Computed values

## a free-standing (100) film of 6 cation layers cut from polar orthorhombic (Pca21) ZrO2, polar axis c, with 1 × (O replaced by NH) on each face per 26 Å² cell
one-shot HSE06 on r2SCAN+rVV10 orbitals and geometries results
remark: not checked against measurements; sensitive to the arrangement of H; the k-mesh can miss a band edge
mean IE of the two faces: 6.29 eV
mean of the top- and bottom-surface EAs: 2.22 eV
calculated band gap (counting any surface states): 4.07 eV

## TiO2 in the anatase structure with Ti-site substitution of 1 Te per 16 f.u., P-4m2, stress-free, parent anatase axes with a ≤ b
DFT (LDA) results
remark: the same calculation in r2SCAN+rVV10 missed its lab check; functionals give different space groups; the gap is narrow, which makes responses unsure
soft-mode fraction of the ionic dielectric constant along a: 0.57
fraction of the b-axis ionic permittivity due to the soft mode: 0.57
relative weight of the soft mode in the phonon part of the permittivity (E ∥ c): 0.57

## alpha-gallium sesquioxide, Cu_{Ga}
r2SCAN with HSE06 band edges results
remark: the carriers may be the host's own; a charge may not be stable; this method missed its lab check
max. stable charge state q: 2 e

## bare GaN(10-10), reaction Zn (adatom) + Ga (top layer) → Zn (top layer) + Ga (adatom) (an adatom's exchange into the top layer), 1.32 nm² surface cell
r2SCAN+rVV10 results
net Bader charge of the reacting Ga atom at the saddle point: 0.83 e
net Bader charge of the reacting Zn atom at the saddle point: 0.80 e